DFT results

GGA-PBEsol predicts that an Al_Hg center (site 2 of 2) in Hg2SiS4 in I-4, tetragonal (1 out of 10) has an energy of substitution of -0.93 eV.

r²SCAN gives Se substituting for S in MnNi3S4 in P-43m (1 in 16) an energy of substitution of 0.39 eV.

r²SCAN+D3(BJ)-ATM predicts that a Cu_Ru center in Ta2RuSi2 in C2/m, monoclinic (1 out of 6) has an energy of substitution of 2.44 eV.

r²SCAN gives a Cd_Al center (13-fold site) in Co3CuAl4 in P4/mmm, tetragonal (1 out of 16) an energy of substitution of 1.73 eV.

MACE-MPA-0 (machine-learned potential) predicts that a Cl_S center (next to 3 Cr and 1 In) in A-site-ordered spinel CuInCr4S8 (1 out of 16) has an energy of substitution of 0.08 eV.

PET-OMat-S (machine-learned potential) predicts that Mo substituting for W in WAl5 in P6322 (1 in 6) has an energy of substitution of -0.51 eV.

TM predicts that As substituting for P in Pd5CdP in P4/mmm (1 in 4) (remark: doubtful: it includes the strain energy of another functional's geometry) has an energy of substitution of 0.53 eV.

vdW-DF2 gives Na substituting for Mg in Ba2MgAl2As4 in P-1 (1 in 4) (remark: doubtful: it includes the strain energy of another functional's geometry) an energy of substitution of 0.16 eV.

PET-MAD-S 1.6 (machine-learned potential) predicts that Ti substituting for Si in Zr2Si in I4/mcm (1 in 8) has an energy of substitution of 3.38 eV.

r²SCAN predicts that a Bi_Se center in Cu2CdSnS2Se2 in Fmm2, orthorhombic (1 out of 8) has an energy of substitution of 1.93 eV.

PET-OMat-S (machine-learned potential) gives an Al_B center (3-fold site) in YNiB4 in I4/mmm, tetragonal (1 out of 16) an energy of substitution of 2.38 eV.

HSE predicts that a Sb_Be center in α-beryllium monoxide (1 out of 24) (remark: doubtful: it includes the strain energy of another functional's geometry) has an energy of substitution of 12.24 eV.

r²SCAN+rVV10 gives P substituting for S (site 6 of 10) in ZrTi2Sn2S10 in P3m1 (1 in 30) an energy of substitution of 2.51 eV.

r²SCAN predicts that a Ga_W center (site 1 of 2) in monoclinic tungstic oxide in P21/c, monoclinic (1 out of 8) (remark: doubtful: it includes the strain energy of another functional's geometry) has an energy of substitution of 8.12 eV.

vdW-DF predicts that a Sn_Sb center in CdSb2O6 in P-31m, trigonal (1 out of 6) (remark: doubtful: it includes the strain energy of another functional's geometry) has an energy of substitution of 0.59 eV.

GGA-PBEsol predicts that Ge substituting for Ga (next to 3 N and 1 P) in Ga3Al5N4P4 in Pm (1 in 6) has an energy of substitution of 1.04 eV.

r²SCAN+D3(BJ)-ATM predicts that O substituting for S (site 2 of 6) in ScAs3S6 in P21/m (1 in 24) (remark: doubtful: it includes the strain energy of another functional's geometry) has an energy of substitution of -1.04 eV.

GGA-PBEsol predicts that a Cl_I center in NaH4O2I in P-1, triclinic (1 out of 6) has an energy of substitution of -0.61 eV.

r²SCAN+D3(BJ) predicts that a Nb_Pt center (next to 3 Se and 3 Te) in Pt5Se6Te4 in P-3m1, trigonal (1 out of 20) has an energy of substitution of 0.05 eV.

rVV10 predicts that a P_S center (site 3 of 5) in Sn4PtS10 in P-3m1, trigonal (1 out of 30) has an energy of substitution of 2.11 eV.

optB88-vdW predicts that As substituting for Bi in tetragonal scheelite BiVO4 in I41/a (1 in 4) (remark: doubtful: it includes the strain energy of another functional's geometry) has an energy of substitution of 1.91 eV.

GGA-PBEsol predicts that a Ga_Hg center (site 2 of 2) in CdHg4Te5 in Cm, monoclinic (1 out of 12) (remark: doubtful) has an energy of substitution of 0.17 eV.

r²SCAN+rVV10 gives a P_Se center (site 1 of 2) in Mo2SeTe3 in P1, triclinic (1 out of 4) an energy of substitution of 1.13 eV.

HSE predicts that an I_S center (3-fold site) in LaCuS2 in P21/c, monoclinic (1 out of 16) has an energy of substitution of 2.16 eV.

HSE predicts that a Si_Al center (site 3 of 4) in Ru5Rh2Al7 in P2/m, monoclinic (1 out of 14) has an energy of substitution of -0.45 eV.

PET-MAD-S 1.6 (machine-learned potential) gives a Cd_Sn center in CaZnSn in F-43m, cubic (1 out of 8) an energy of substitution of 1.33 eV.

PET-OMAD-S (machine-learned potential) predicts that a Nb_Ta center in Ta3Mn in Pm-3n, cubic (1 out of 24) has an energy of substitution of 0.06 eV.

r²SCAN+rVV10 gives a Zn_Si center in MgNi2Si2 in I4/mmm, tetragonal (1 out of 10) an energy of substitution of 0.97 eV.

r²SCAN+SOC gives a Ga_Ge center (5-fold site) in La3Pd4Ge4 in C2/m, monoclinic (1 out of 12) (remark: doubtful: it includes the strain energy of another functional's geometry) an energy of substitution of 0.08 eV.

HSE gives In substituting for Zn (next to 4 Te) in HgZnSeTe in P-4m2 (1 in 8) an energy of substitution of 1.16 eV.

HSE predicts that a Br_S center (next to 1 Cu and 3 Sc) in YSc4CuS8 in R3m, rhombohedral (1 out of 16) (remark: doubtful: it includes the strain energy of another functional's geometry) has an energy of substitution of 0.72 eV.

HSE06+D3(BJ) predicts that an As_S center (site 1 of 2) in GaSH in P1, triclinic (1 out of 8) (remark: doubtful: it includes the strain energy of another functional's geometry) has an energy of substitution of 2.56 eV.